Computed values

At the r²SCAN level, Mg3Pd3Au2 in #47 shows a shear modulus of 50.8 GPa, an elastic modulus of 133 GPa, a Poisson's ratio of 0.31, a density of 10.1 g/cm3, a bulk modulus of 119 GPa and a universal anisotropy index A^U of 0.67.
According to r²SCAN, Sr3Mg7Pt4 in #12 has a shear modulus of 25.3 GPa, an elastic modulus of 66.1 GPa, a Poisson's ratio of 0.31, a density of 6.30 g/cm3, a bulk modulus of 56.8 GPa and a universal anisotropy index A^U of 0.41.
According to r²SCAN, SrPd2Sn2 in C2/m has a shear modulus of 19.0 GPa, an elastic modulus of 52.3 GPa, a Poisson's ratio of 0.38, a density of 7.47 g/cm3, a bulk modulus of 69.8 GPa and a universal anisotropy index A^U of 1.3.
According to r²SCAN, VCr3Rh4 in #139 has a shear modulus of 96.5 GPa, an elastic modulus of 248 GPa, a Poisson's ratio of 0.28, a density of 9.44 g/cm3, a bulk modulus of 191 GPa and a universal anisotropy index A^U of 1.0.
At the r²SCAN level, Sc2Mg2Ag3Zn in #115 shows a shear modulus of 33.9 GPa, an elastic modulus of 89.0 GPa, a Poisson's ratio of 0.31, a density of 5.90 g/cm3, a bulk modulus of 78.9 GPa and a universal anisotropy index A^U of 1.6.
At the r²SCAN level, NdBC in P212121 shows a shear modulus of 63.0 GPa, an elastic modulus of 160 GPa, a Poisson's ratio of 0.27, a density of 6.29 g/cm3, a bulk modulus of 114 GPa and a universal anisotropy index A^U of 0.76.
According to r²SCAN, Zr2ON2 in P1 has a shear modulus of 99.5 GPa, an elastic modulus of 258 GPa, a Poisson's ratio of 0.30, a density of 5.76 g/cm3, a bulk modulus of 211 GPa and a universal anisotropy index A^U of 0.03.
At the r²SCAN level, Y6NiSe5 in #12 shows a shear modulus of 44.9 GPa, an elastic modulus of 110 GPa, a Poisson's ratio of 0.23, a density of 5.67 g/cm3, a bulk modulus of 66.8 GPa and a universal anisotropy index A^U of 0.39.
According to r²SCAN+rVV10, SrCaNiZn in #160 has a shear modulus of 11.7 GPa, an elastic modulus of 31.1 GPa, a Poisson's ratio of 0.32, a density of 3.68 g/cm3, a bulk modulus of 27.5 GPa and a universal anisotropy index A^U of 1.3.
At the r²SCAN+rVV10 level, anti-PbCl2-type cesium sulfide shows a shear modulus of 7.1 GPa, an elastic modulus of 18.8 GPa, a Poisson's ratio of 0.32, a density of 4.23 g/cm3, a bulk modulus of 16.5 GPa and a universal anisotropy index A^U of 0.70. When Cs2S (Pnma) is measured, the density is 4.15 g/cm³ (pycnometric) and the bulk modulus is 6.7 GPa.
According to r²SCAN, Sc2Pd2In in #127 has a shear modulus of 41.0 GPa, an elastic modulus of 109 GPa, a Poisson's ratio of 0.33, a density of 7.31 g/cm3, a bulk modulus of 108 GPa and a universal anisotropy index A^U of 0.06.
According to r²SCAN+U, KCrO2 in P63/mmc has a shear modulus of 78.7 GPa, an elastic modulus of 196 GPa, a Poisson's ratio of 0.24, a density of 4.27 g/cm3, a bulk modulus of 128 GPa and a universal anisotropy index A^U of 0.25.
At the r²SCAN level, Zr4Rh3Pd in #6 shows a shear modulus of 34.6 GPa, an elastic modulus of 96.5 GPa, a Poisson's ratio of 0.39, a density of 8.84 g/cm3, a bulk modulus of 143 GPa and a universal anisotropy index A^U of 1.8.
According to r²SCAN+rVV10, La4SiBiSe2 in #10 has a shear modulus of 36.0 GPa, an elastic modulus of 90.8 GPa, a Poisson's ratio of 0.26, a density of 6.38 g/cm3, a bulk modulus of 63.1 GPa and a universal anisotropy index A^U of 1.3.
At the r²SCAN level, PtGaAl4 in #141 shows a shear modulus of 58.5 GPa, an elastic modulus of 149 GPa, a Poisson's ratio of 0.27, a density of 5.87 g/cm3, a bulk modulus of 108 GPa and a universal anisotropy index A^U of 0.48.
At the r²SCAN level, HfZrPd4Ga2 in #187 shows a shear modulus of 53.8 GPa, an elastic modulus of 146 GPa, a Poisson's ratio of 0.35, a density of 10.2 g/cm3, a bulk modulus of 164 GPa and a universal anisotropy index A^U of 0.30.